Computed values

At the transition-state theory on RPBE//r2SCAN+rVV10 level, the etch step (*O)3SiCl + HCl(g) → (*O)2SiCl2 + *OH (HCl breaking the Si-O back bond) on α-cristobalite SiO2(101) slab terminated with Cl at an areal density of 4.9 nm⁻² (computational cell spanning 1.63 nm² in the surface plane) (remark: r2SCAN+rVV10 missed its lab check on barriers) shows a log10 of the rate of crossing the barrier in s⁻¹ (from the gas at 1 Torr, per free site, 25 °C) of -32.2, a log10 of the rate of crossing the barrier in s⁻¹ (from the gas at 1 Torr, per free site, 250 °C) of -17.5 and a log10 of the rate of crossing the barrier in s⁻¹ (from the gas at 1 Torr, per free site, 600 °C) of -9.6.